* Mo$_2$NbW$_2$(010) (Cm), 4.5 Å thin film: SevenNet-l3i5 (machine-learned potential) surface formation energy 2.67 J/m²
* CoHfNiSi$_2$(010) (C2/m), 7.4 Å thin film: MACE-MPA-0 (machine-learned potential) surface formation energy 2.21 J/m²
* ordered NiP$_{0.5}$As$_{0.5}$(11$\bar{2}$0) (P$\bar{6}$m2), 7.0 Å thin film: PET-OMat-S (machine-learned potential) surface formation energy 0.67 J/m²
* NiPt (P-6m2), (11-20) surface, 5.4 Å film: PBE surface formation energy 1.90 J/m²
* LaRhSi$_3$(100) (I4mm), 8.5 Å thin film: PBEsol surface formation energy 1.36 J/m²
* ZnO (zinc(II) oxide), (10$\bar{1}$0) surface plane, 11.2 Å thin film: LDA surface formation energy 1.42 J/m²
* B20 rhodium monosilicide(001), 7.1 Å thin film: CHGNet 0.3.0+D3(BJ) (machine-learned potential) surface formation energy 1.27 J/m²
* delafossite CuO$_2$Y(11$\bar{2}$0) (R$\bar{3}$m), 3.5 Å thin film: PBE surface formation energy 0.75 J/m²
* ordered InP$_{0.8}$As$_{0.2}$(100) (Imm2), 6.4 Å thin film: RPBE (remark: doubtful: it includes the strain energy of another functional's geometry) surface formation energy 0.53 J/m²
* Co$_2$NiSi$_6$(10$\bar{1}$0) (P$\bar{3}$m1), 9.8 Å thin film: PBEsol surface formation energy 2.14 J/m²
* FeNi$_4$Pt$_2$(11$\bar{2}$0) (R$\bar{3}$m), 5.3 Å thin film: PBE surface formation energy 1.95 J/m²
* N$_5$Sc$_4$Y(110) (I4/mmm), 9.1 Å thin film: PBEsol surface formation energy 1.15 J/m²
* As$_2$CsZr$_2$(100) (I4/mmm), 6.8 Å thin film: PET-OMAD-S (machine-learned potential) surface formation energy 1.00 J/m²
* ordered Cd$_{0.5}$Zn$_{0.5}$Te(11$\bar{2}$0) (P3m1), 4.5 Å thin film: PBE surface formation energy 0.14 J/m²
* C$_2$N$_2$Nb$_3$Zr(11$\bar{2}$0) (P3m1), 6.1 Å thin film: r²SCAN (remark: doubtful: it includes the strain energy of another functional's geometry) surface formation energy 2.96 J/m²
* O$_4$TaV(010) (Cmmm), 10.1 Å thin film: PBE surface formation energy 0.51 J/m²
* ordered Zr$_{0.5}$Ti$_{0.5}$Si$_2$(010) (Amm2), 3.6 Å thin film: PBE surface formation energy 1.93 J/m²
* Ga$_2$LiPd(110) (Fm$\bar{3}$m), 4.4 Å thin film: rev-vdW-DF2 (remark: doubtful: it includes the strain energy of another functional's geometry) surface formation energy 0.88 J/m²
* CGeSiSn(11$\bar{2}$0) (R3m), 7.4 Å thin film: PBEsol surface formation energy 1.19 J/m²
* S$_2$SeZn$_3$(11$\bar{2}$0) (P3m1), 5.8 Å thin film: PET-OMAD-S (machine-learned potential) surface formation energy 0.49 J/m²
* t-zirconium oxide(100), 7.2 Å thin film: rigid-ion Morse (force field) (remark: doubtful) surface formation energy 2.43 J/m² [experiment: ZrO2 (tetragonal, P42/nmc): mean surface energy = 0.9 J/m² (powder, nanostructure, surface enthalpy, nanocrystalline, area from XRD crystallite size, oxide melt solution calorimetry)]
* monoclinic caustic soda(010) (P2$_1$/m), 6.7 Å thin film: PBEsol surface formation energy 0.41 J/m²
* AsGa$_3$Sb$_2$(11$\bar{2}$0) (P3m1), 4.2 Å thin film: PBE (remark: doubtful: it includes the strain energy of another functional's geometry) surface formation energy 0.33 J/m²
* L10 AuCu(110) (P4/mmm), 8.0 Å thin film: MACE-MPA-0 (machine-learned potential) surface formation energy 1.00 J/m²